First-principles data

With DFT-r2SCAN, we obtain for an O atom (bonded to 2 In, 1 Ga and 1 Zn; 2.76 Å from the defect) at an O vacancy (charge +2; the missing O was bonded to 1 In, 1 Ga and 2 Zn; nearest metals In at 2.3 Å, Zn at 2.4 Å, Zn at 2.5 Å, Ga at 2.8 Å and Zn at 3.4 Å) in low-density amorphous structure of InGaZnO4 at 5.24 grams per cubic centimetre (remark: such values missed their lab check; a learned potential made the glass) a ¹⁷O NMR quadrupolar coupling parameter C_Q of -2.89 MHz and a quadrupolar asymmetry parameter ηQ of 0.68.